Simulation summary

Cd6Se3TeS2 in P31m, trigonal was studied in PBEsol, where its hole conductivity effective mass (directional harmonic mean) equals 0.233 m_e, its GH equals 15.42 GPa, its polycrystalline Young's modulus (Hill) equals 42.16 GPa, its largest normal-mode wavenumber at the simulation cell's Brillouin-zone center equals 274.1 cm-1, its mixing enthalpy with respect to P3m1 Cd2SeTe and P3m1 Cd2SeS equals -4.215 meV atom⁻¹ and its Poisson's ratio (Hill) equals 0.367.
LiCo2GaO4 in I-42m was studied in HISS (remark: not the ground state), where its hole conductivity effective mass (directional harmonic mean) equals 1.193 m_e and its maximum spin magnetic moment on a single atom equals 2.617 μ_B.
Within r²SCAN+D3(BJ)-ATM, CsAuCl6 in R-3, rhombohedral (remark: doubtful) is found to have a hole conductivity effective mass (directional harmonic mean) of 4.630 m_e.
K4AuHCl2 in P2/m was studied in r²SCAN (remark: doubtful), where its hole conductivity effective mass (directional harmonic mean) equals 3.117 m_e.
K2PdSe2 in Cmc21, orthorhombic was studied in MS-B86bl (remark: doubtful), where its hole conductivity effective mass (directional harmonic mean) equals 1.539 m_e.
Within TASK, MgCdSi2P4 in I-4, tetragonal is found to have a hole conductivity effective mass (directional harmonic mean) of 0.395 m_e.
BaBeSnO4 in Cm, monoclinic was studied in PBEsol, where its hole conductivity effective mass (directional harmonic mean) equals 2.661 m_e.
La4N2O3 in C2/m was studied in PBEsol, where its hole conductivity effective mass (directional harmonic mean) equals 1.286 m_e, its GH equals 37.20 GPa, its polycrystalline Young's modulus (Hill) equals 98.44 GPa, its Poisson's ratio (Hill) equals 0.323 and its longitudinal wave velocity of the polycrystalline aggregate equals 4.793 km s⁻¹.